DFT results

| crystal | symmetry | system | theory | remark | result |
|---|---|---|---|---|---|
| the reaction ZrF* + H* → Zr* + HF* on Si-terminated ZrSi2(021) (axes c < a < b) | - | - | rev-vdW-DF2 | this method missed its lab check; the saddle is only one stage's, and another may be higher; DFT didn't follow the whole path | E_a relative to separately adsorbed reactants 2.60 eV |
| bare Ir(111) | - | O atom (in C5O5W; bonded to C; O-C 1.17 Å; one of 2 alike) of the adsorbed product of the step W(CO)6 → W(CO)5* + CO*, coverage 0.98 per nm² | RPBE ΔSCF on r²SCAN+rVV10 geometries | its lab check passed, but had no case like this; the product may have lower forms | BE(O 1s) relative to the Fermi edge with single-line experimental calibration 530.82 eV |
| amorphous SiOₓ with x = 1.75 (modelled as Si40O70) | - | reaction Si-Si + NH3 → Si-NH2 + H-Si of one molecule with one Si-Si bond, at one 2.31 Å bond picked as typical, with the attacked Si bonded to 3 O and 1 Si, and the leaving Si to 3 O and 1 Si at angles of 104°, 112° and 113° to the bond | rev-vdW-DF2 on r²SCAN+rVV10 geometries | not checked against measurements; the glass is a bond-switching model; other bonds change too | energy of the unreacted molecule adjacent to the bond vs. the isolated molecule and guest-free glass 0.48 eV |
| fivefold site of ScF₃(100) | - | ligand transfer F* + Hacac → acac* + HF, which hands acac to a top Sc atom (originally bonded to 5 F), 1.62 nm² cell | rev-vdW-DF2//r²SCAN+rVV10 | not checked against measurements | most strongly bound state energy found, relative to the isolated reactants -1.94 eV; reaction energy from the most stable bound state found to the separated products 1.23 eV |
| surface reaction Mo(NH₃)Cl₅(ads) → Mo(HCl)(NH₂)Cl₄(ads) on Mo/N-terminated β-Mo₂N(001) | - | - | harmonic transition-state theory on r²SCAN+rVV10//rev-vdW-DF2 | the same calculation in rev-vdW-DF2 missed its lab check on barriers; may include the slab's own magnetism; only an estimate, as no saddle converged | log10(k_f/s⁻¹) at 200 °C -1.4; log10(k_f/s⁻¹) at 300 °C 1.0; log10(k_f/s⁻¹) at 400 °C 2.8; log10 of the reverse rate coefficient in s⁻¹ at 300 °C 10.6 |
| freestanding (001)-oriented Hf₀.₅Zr₀.₅O₂ thin film 6 cation layers thick, cut from the ferroelectric orthorhombic Pca2_1 phase | - | polar axis c, Hf and Zr in alternate planes, 1×2 cell, with 2 × (OH⁻ added on the positive face and H⁺ added on the negative face), doped with 2 Dy for Hf and 1 O vacancy per 53 Å² cell, dopants in the outermost cation layer at the polarization's positive face | LDA on r²SCAN+rVV10 geometries | the same calculation in r2SCAN+rVV10 missed its lab check; includes a lasting rearrangement of the host; includes the doped film's leaving its phase with the dopants in the middle; includes a move of the O vacancy to the surface with the dopants in the middle | segregation energy of Dy from the film's middle, negative if favorable 0.028 eV per Dy |
| As on Ga's site with added H near the interface of Al2O3 on cation-terminated In0.5Ga0.5As(001) | - | 3.1 Å into the In0.5Ga0.5As from interface 1, the upper cation-terminated (001) face of In0.5Ga0.5As against Al2O3 | DFT (r2SCAN) | one site in one model; one charge is only metastable; the passivant doesn't stay bonded at the defect; its depth differs with its charge; the same calculation in HSE06 missed its lab check | Fermi level position above the In₀.₅Ga₀.₅As VBM where the stable charge state changes between +1 and 0 0.61 eV; Fermi level position above the In₀.₅Ga₀.₅As VBM where the stable charge state changes between +1 and -1 0.56 eV |
| amorphous In-Ga-Zn oxide (In:Ga:Zn = 1:4:1) | - | Ga atom (bonded to 4 O at 1.80 to 1.88 Å), defect-free, quenched sample 5 | HSE06 on r²SCAN geometries | such values missed their lab check; a learned potential made the glass | NQCC C_Q for Ga-71 -17.6 MHz |
| (0001)-oriented hexagonal La₂O₃ with a hydroxylated surface carrying 10.0 OH sites per nm² | - | C atom (in C7H12HfNO; bonded to H, 2 C and Hf; one of 5 alike) of the adsorbed product of the step O-Hf(C5H5)(NMe2)2* + H2O → O-Hf(C5H5)(NMe2)(OH)* + HNMe2 (earlier: HfCp(NMe2)3 binds at O-H and loses NMe2 as HNMe2), coverage 0.83 per nm² | r²SCAN on r²SCAN+rVV10 geometries | one of several forms of this termination; the surface is metastable, as it has a lower form; the product may have lower forms; a little less sure, as it converged slowly | C Bader charge (core-hole state, incl. hole charge) -1.27 e; Bader electrons gained by the adsorbate upon core-hole creation (overestimates the charge transfer) 0.17 |
| a-GaZnO (Ga:Zn = 1:1) | - | O atom (bonded to 2 Ga and 2 Zn; 2.85 Å from the defect) at an O vacancy holding one H (charge +1; as H on metal; the missing O was bonded to 1 Ga and 2 Zn; nearest metals Ga at 1.7 Å, Zn at 2.0 Å, Zn at 2.2 Å, Zn at 2.9 Å and Zn at 3.8 Å) | DFT (r2SCAN) | such values missed their lab check; a learned potential made the glass | NQCC C_Q for ¹⁷O 3.28 MHz; electric field gradient asymmetry parameter 0.37 |
| trigonal NNb₂ | P3̄1m | diffusion of interstitial F | PBEsol on rescaled r²SCAN geometries | not checked against measurements; the barrier for three-dimensional diffusion is at rougher settings; one hop wasn't confirmed by a DFT saddle, so a barrier may be higher | migration barrier for 3D diffusion without ZPE correction 1.38 eV; 3D diffusion barrier with r2SCAN zero-point correction 1.36 eV |
| bare, distorted (100) surface of cubic TaN | - | Cl atom (in ClSn; bonded to Sn, and to Ta of the surface) of reacted SnCl4 (split into Cl2Sn (on Ta) and 2 × Cl (on Ta)), coverage 0.65 per nm² | r²SCAN ΔSCF on r²SCAN+rVV10 geometries | its lab check passed, but had no case like this; the thin slab distorts; the surface is metastable, as it has a lower form; the slab is probably too thin, so it may be 0.4 eV off; other products may be lower | BE(Cl 2p3/2) relative to the Fermi edge with single-line experimental calibration 198.84 eV |
| dissociation of adsorbed N₂ into 2 N adatoms on the Si-terminated Mo₅Si₃(110) surface | - | - | optB88-vdW//rev-vdW-DF2 | not checked against measurements | reaction energy with each species adsorbed separately -1.47 eV |
| cubic NiSi₂ | Fm3̄m | C at an interstitial site, under 1 bar each of CH4 and H2, if no compound forms | RPBE on rescaled r²SCAN geometries | not checked against measurements | base-10 logarithm of the solid solubility of carbon at 100 °C in atoms per matrix atom -51.5; base-10 logarithm of the solid solubility of carbon at 400 °C in atoms per matrix atom -25.9; base-10 logarithm of the solid solubility of carbon at 800 °C in atoms per matrix atom -13.8 |
| gas-phase proton-transfer reaction Ti(OH)₂I₂ + H₂O → Ti(OH)₃I + HI | - | - | PBE0-D3(BJ)//ωB97X-D3(BJ) | the same calculation in ωB97M-V missed its lab check on activation energies; the saddle lies below the separated products | enthalpy barrier at 298 K with respect to the free reactants on the singlet potential energy surface 11.8 kJ mol⁻¹ |
| gaseous GeCl3(hfac)⁻ | - | doublet, anion of: trichloro(hexafluoroacetylacetonato)germane | ωB97X-D3(BJ) | - | center-to-ligand d_min(Ge–Cl) 2.173 angstrom; longest center-to-ligand Ge–Cl distance 2.235 angstrom; center-to-ligand d_min(Ge–O) 1.825 angstrom; longest center-to-ligand Ge–O distance 1.899 angstrom; minimum Cl-Ge-Cl angle 92 °; largest angle subtended at Ge by two Cl atoms 121 ° |